Compound; Case; Method; Remark; ε(+1/0) − E_VBM, a-In₃GaZn₂O₈ [eV]
Mg substituting for In near the a-HfO₂/a-In₃GaZn₂O₈ interface; d_int = 3.2 Å (in a-In₃GaZn₂O₈, from interface #1); HSE06; "one site in one model; a metastable level; the glass itself may hold the carrier; involves a charge at which the stack's own anions bond to each other; this method missed its lab check"; 1.48
N on O's site with added H near the interface of amorphous Al2O3 on amorphous In3GaZn2O8; 0.1 Å into the amorphous In3GaZn2O8 from interface 1; HISS; "one site in one model; a metastable level in HSE06; the glass itself may hold the carrier; the same calculation in HSE06 missed its lab check"; 0.86